Calculations on Mn5PdS8 (C2/m) with r²SCANh yield a D_calc of 3.96 g/cm³ and a ΔE vs. competing phases of 112 meV per atom.